First-principles data

[r2SCAN+rVV10] orthorhombic Cl (chlorine) in Cmce: calculated least direct gap = 2.56 eV